Simulation summary

cubic Ti<sub>2</sub>Ir<sub>6</sub>B(3 3 1) surface (Fm-3m) | r2SCAN | work function Φ 4.74 eV
tetragonal Zr<sub>3</sub>Ge(2 0 1) surface (P4<sub>2</sub>/n) | r2SCAN | work function Φ 3.47 eV
CuCrF6 (R-3) | r²SCAN+U | heat of formation -2.38 eV/atom
tetragonal cadmium oxyorthosilicate (P4/nmm) | r²SCAN (on a learned potential's structures, which DFT didn't relax again where its forces were small, with any size correction from that potential's own relaxations) | copper interstitial migration energy along the most favorable pathway 0.535 eV
UCs2F7 (P21/c) | r²SCAN+rVV10 (remark: the magnetic order is undecided) | magnetic moment 0.10 μB/atom
monoclinic YGa<sub>3</sub>N<sub>4</sub>(1 1 -1) surface (Cm) | r2SCAN | surface formation energy 1.23 J/m2
TiMoN2 (Pmmn), dilute Al solute | r2SCAN | heat of solution of aluminum on the nitrogen sublattice 7.38 eV | ΔH<sub>sol</sub>(Al on N site) at saturation 9.55 eV | Al_N defect relaxation volume ΔV<sub>rel</sub> 12.6 Å^3
tetragonal Mg<sub>9</sub>Cu<sub>4</sub> (I4/mmm) | r2SCAN | magnetic moment 0.00 μB/atom
InAlGeS (I212121) | HSE06 | computed direct band gap 1.56 eV | computed band gap in the presence of spin-orbit coupling 1.47 eV
BaCaZr2O6 (Imm2), (100) surface | the study of adsorption in HSE06 (starting from r²SCAN's structures) | hybrid-DFT (HSE06) adsorption energy for *F 0.45 eV
orthorhombic ScVO<sub>3</sub> (Ibca) | r²SCAN+U | shear elastic modulus 87 GPa | elastic modulus 228 GPa
hexagonal Ta<sub>2</sub>Cr<sub>3</sub>Si(11-20) surface (P6<sub>3</sub>/mmc) | the study of adsorption in HSE06 (starting from r²SCAN's structures) | hybrid-DFT (HSE06) adsorption energy for *H -1.244 eV